Calculated properties

glassy silicon boron oxynitride (B/(Si+B) = 0.1, N/(N+O) = 0.9) by r2SCAN+rVV10 (remark: a learned potential made the glass) → mean Born effective charge (BEC) on boron atoms 1.98 e, mean Born effective charge (BEC) on nitrogen atoms -2.39 e, mean Born effective charge (BEC) on oxygen atoms -2.02 e, mean Born effective charge (BEC) on silicon atoms 3.28 e
glassy Si₀.₇₁H₀.₁₉O₀.₁ (density 2.207 g/cm³) by r2SCAN+rVV10 (remark: a learned potential made the glass) → mean Born effective charge (BEC) on hydrogen atoms -0.57 e, mean Born effective charge (BEC) on oxygen atoms -2.44 e, mean Born effective charge (BEC) on silicon atoms 0.50 e
amorphous As45S34Se21 by r2SCAN+rVV10 (remark: a learned potential made the glass) → mean Born effective charge (BEC) on arsenic atoms 1.60 e, mean Born effective charge (BEC) on sulfur atoms -1.42 e, mean Born effective charge (BEC) on selenium atoms -1.12 e
glassy Sn₀.₄₈Zn₀.₃₄W₀.₁₈O₁.₈₄ by r2SCAN+rVV10 (remark: a learned potential made the glass) → mean Born effective charge (BEC) on oxygen atoms -2.03 e, mean Born effective charge (BEC) on tin atoms 4.11 e, mean Born effective charge (BEC) on tungsten atoms 5.47 e, mean Born effective charge (BEC) on zinc atoms 2.29 e
glassy S₀.₆₁Ge₀.₂₁Si₀.₁₈ by r2SCAN+rVV10 (remark: a learned potential made the glass) → mean Born effective charge (BEC) on germanium atoms 2.06 e, mean Born effective charge (BEC) on sulfur atoms -1.45 e, mean Born effective charge (BEC) on silicon atoms 2.50 e
glassy Ta₀.₃₁Ti₀.₃₁Si₀.₁₇Te₀.₂₁O₂.₁₆ by r2SCAN+rVV10 (remark: a learned potential made the glass) → mean Born effective charge (BEC) on oxygen atoms -2.32 e, mean Born effective charge (BEC) on silicon atoms 3.95 e, mean Born effective charge (BEC) on tantalum atoms 6.14 e, mean Born effective charge (BEC) on tellurium atoms 4.30 e, mean Born effective charge (BEC) on titanium atoms 4.86 e
glassy aluminum silicon boron oxynitride (Si/(Al+Si+B) = 0.39, B/(Al+Si+B) = 0.08, N/(N+O) = 0.34) by r2SCAN+rVV10 (remark: a learned potential made the glass) → mean Born effective charge (BEC) on aluminum atoms 2.76 e, mean Born effective charge (BEC) on boron atoms 2.04 e, mean Born effective charge (BEC) on nitrogen atoms -2.16 e, mean Born effective charge (BEC) on oxygen atoms -1.88 e, mean Born effective charge (BEC) on silicon atoms 3.17 e
glassy Hf₀.₅₄Si₀.₃₆Al₀.₁O₁.₉₅ by r2SCAN+rVV10 (remark: a learned potential made the glass) → mean Born effective charge (BEC) on aluminum atoms 2.95 e, mean Born effective charge (BEC) on hafnium atoms 4.71 e, mean Born effective charge (BEC) on oxygen atoms -2.09 e, mean Born effective charge (BEC) on silicon atoms 3.44 e
glassy Ta₀.₅₉Nb₀.₂₂Zr₀.₁Ga₀.₀₉O₂.₃₆ by r2SCAN+rVV10 (remark: a learned potential made the glass) → mean Born effective charge (BEC) on gallium atoms 3.46 e, mean Born effective charge (BEC) on niobium atoms 6.12 e, mean Born effective charge (BEC) on oxygen atoms -2.48 e, mean Born effective charge (BEC) on tantalum atoms 6.17 e, mean Born effective charge (BEC) on zirconium atoms 5.36 e
amorphous Ge39Se53S8 by r2SCAN+rVV10 (remark: a learned potential made the glass) → mean Born effective charge (BEC) on germanium atoms 2.33 e, mean Born effective charge (BEC) on sulfur atoms -1.74 e, mean Born effective charge (BEC) on selenium atoms -1.45 e
amorphous Ta74Te26 oxide by r2SCAN+rVV10 (remark: a learned potential made the glass) → mean Born effective charge (BEC) on oxygen atoms -2.46 e, mean Born effective charge (BEC) on tantalum atoms 6.36 e, mean Born effective charge (BEC) on tellurium atoms 4.38 e
glassy aluminum silicon zirconium boron oxynitride (Si/(Al+Si+Zr+B) = 0.38, Zr/(Al+Si+Zr+B) = 0.1, B/(Al+Si+Zr+B) = 0.09, N/(N+O) = 0.16) by r2SCAN+rVV10 (remark: a learned potential made the glass) → mean Born effective charge (BEC) on aluminum atoms 2.82 e, mean Born effective charge (BEC) on boron atoms 2.18 e, mean Born effective charge (BEC) on nitrogen atoms -2.17 e, mean Born effective charge (BEC) on oxygen atoms -1.86 e, mean Born effective charge (BEC) on silicon atoms 3.22 e, mean Born effective charge (BEC) on zirconium atoms 4.35 e